At the SCAN level, trigonal C1 Ge2 Si1 (space group P3m1, No. 156) shows a DOS within ~0.4 eV of EF of 0.133 states/eV per atom.
According to r2SCAN, the (11-20) surface of GeSiCSn (space group P3m1) (5.6 Å film) (remark: doubtful: it includes the strain energy of another functional's geometry) has a surface energy σ of 1.13 J/m2.
At the AM05 level, the (101) surface of tetragonal Ni1 Ru1 (space group P4/mmm, No. 123) (t_film = 8.5 Å) shows a DOS within ~0.2 eV of EF of 1.569 states/eV per atom.
According to PBEsol, the (100) surface of orthorhombic Pt1 Ru3 (space group Imm2, No. 44) (t_film = 4.1 Å) has a workfunction of 4.72 eV.
According to LDA, a sheet of InGaS2 (space group P63mc) (2 layers) has a cleavage energy of 0.18 J/m2.
At the PBE level, the (100) surface of orthorhombic Ge1 Ni1 Ti1 (space group Pnma, No. 62) (t_film = 9.2 Å) shows a workfunction of 2.98 eV.
According to PBEsol, a manganese-on-cobalt substitution in trigonal Co2 Ni1 Si6 (space group P-3m1, No. 164) (12.5% Mn doping) (remark: doubtful) has a net magnetic moment of the simulation cell (spin only) of 0.130 Bohr magnetons and a maximum site-projected spin moment of 0.110 Bohr magnetons.
According to PBEsol, monoclinic Al2 Ga1 In1 P4 (space group Cm, No. 8) has a unit-cell parameter a of 13.05 Å, a b lattice parameter of 3.933 Å, a c of 6.808 Å, a mass per unit volume of 3.498 g/cm^3, a ⟨dNN⟩ of 2.377 Å and an angle β between the conventional lattice vectors a and c of 100.0 deg.
According to LDA, the (110) surface of cubic Ni1 Pt1 Si1 (space group F-43m, No. 216) (t_film = 9.7 Å) has a workfunction of 5.20 eV.
According to PBE, neutral platinum on the silver site in rhombohedral Ag1 Cu3 Pt1 (space group R3m, No. 160) (periodic cell with 35 atoms) has a DOS within ~0.4 eV of EF of 0.374 states/eV per atom.
At the PBE level, rhombohedral Ag3 Cl1 S3 Te1 (space group R3m, No. 160) shows a calculated bandgap of 1.07 eV.
At the MACE-MPA-0 (machine-learned potential) level, tetragonal C2 Cr2 Ti1 W1 (space group P4mm, No. 99) shows a bulk modulus B of 282 GPa.
At the WC level, orthorhombic Ag1 Au1 Pb8 (space group C222, No. 21) shows a DOS within ~0.4 eV of EF of 0.478 states/eV per atom.
At the PBE level, the (100) surface of orthorhombic O4 Si1 Ti1 (space group Cmmm, No. 65) (t_film = 15.6 Å) shows a CBM depth below vacuum of 6.49 eV.
According to LDA, the (010) surface of lautite (CuAsS) (space group Pnma) (5.7 Å film) has an ionization potential (IP) of 5.05 eV.
According to LDA, rhombohedral Cd1 Mg1 S1 Te1 (space group R3m, No. 160) has an enthalpy of formation of -0.76 eV/atom.
At the PBE level, the (010) surface of monoclinic Al1 In1 O3 (space group Cc, No. 9) (t_film = 12.1 Å) shows a CBM depth below vacuum of 4.39 eV.
According to r2SCAN, the (101) surface of TiNiSi4 (space group P4/mmm) (9.5 Å film) has a workfunction of 5.08 eV.
According to PBE, a thin (110)-oriented layer of Ni1 Ru1 Si2 (≈8 Å thick, Ru → Co substitution at the outermost Ru sites) has a DOS within ~0.2 eV of EF of 0.508 states/eV per atom.
According to AM05, the (110) surface of orthorhombic Ag2 Sr1 (space group Imma, No. 74) (t_film = 10.3 Å) has a DOS within ~0.2 eV of EF of 0.450 states/eV per atom.
At the PBE level, the (110) surface of tetragonal S2 Sn1 (space group I-42d, No. 122) (t_film = 9.5 Å) (remark: doubtful: it includes the strain energy of another functional's geometry) shows a surface energy σ of 0.54 J/m2.
At the LDA level, the (100) surface of monoclinic Pt1 Zn1 Zr4 (space group C2/m, No. 12) (t_film = 10.7 Å) shows a DOS within ~0.2 eV of EF of 1.146 states/eV per atom.
At the PET-OMat-S (machine-learned potential) level, a gallium-on-silicon substitution (next to 4 Ge) in trigonal C1 Ge3 Si2 (space group P3m1, No. 156) (1 of 8 replaced) shows an energy of substitution of 0.26 eV.
According to PBEsol, orthorhombic Hf1 Nb3 O8 (space group Pmmm, No. 47) (remark: doubtful) has an enthalpy of formation of -2.85 eV/atom.